C32H34N2O2S2 (No. 2), under an applied pressure of 1.5 GPa by SCC-DFTB+LJ (tight binding) (remark: doubtful) -> hole effective mass mh* harmonically averaged over directions 9.120 m₀
ordered MgTiIrIn0.5Al0.5 (No. 115), under biaxial strain of -1% in the (001) plane by r²SCAN -> absorption edge at α = 10 μm⁻¹ 1.483 eV, reflectance at 589 nm 58.17 %, real refractive index (589 nm) 5.544, imaginary part of the refractive index at 589 nm 3.192, real refractive index (193 nm) 1.526, imaginary part of the refractive index at 193 nm 2.191
GdInNiPd3 (No. 160) by r²SCAN -> net magnetization 1.16 μ_B/atom
ordered Sr3Si0.5Ge0.5O (No. 123) by SevenNet-l3i5 (machine-learned potential) -> mean atomic volume 26.2 Å³/atom
O6Pb2TiW (No. 12) by DFT-LDA -> calculated band-gap energy 0.00 eV
Ba4Ti3O10 (I4/mmm) by GGA-PBEsol -> electron effective mass 0.63 m₀
Ag4Pd3Sr2 (No. 69) by MACE-MPA-0 (machine-learned potential) -> heat of formation -0.38 eV per atom
Au3CuLa2Sb4 (No. 115) by GGA-PBEsol (remark: doubtful) -> N(E) within ~0.2 eV of EF 0.295 states/eV per atom
Ga2LaPt2 (No. 129) by r²SCAN -> heat of formation -1.09 eV per atom
Hf8NiCo3 (P4/mmm) by r²SCAN -> N(E) within ~0.4 eV of EF 0.827 states/eV per atom, spin polarization near EF -7.76 %, highest spin magnetic moment among all atomic sites 1.516 μ_B
As2Li2Th (No. 164) by r²SCAN -> mean atomic volume 22.4 Å³/atom
AgNi3SbSn2 (No. 8) by GGA-PBEsol -> mean atomic volume 16.9 Å³/atom